First-principles data

ordered Ga0.5Al0.5P0.5Sb0.5 (space group No. 119) was studied in PBEsol, where its mean electron effective mass equals 0.08 electron masses.

Within rev-vdW-DF2, SnPtS4 (space group P-3m1) is found to have a mean electron effective mass of 0.42 electron masses.